First-principles data

When Cd₂Be₂SeTe₃ (space group P3m1, no. 156) is calculated with HSE03, the calculated smallest direct gap is 1.350 eV.

We ran r2SCAN on RhTi₃ (space group Pm3̄m, no. 221) (on the lattice of RhAl3) and found that its mean distance to the nearest neighbour is 2.717 Å and its mean distance from the Ti site to its 12 nearest neighbours is 2.717 Å.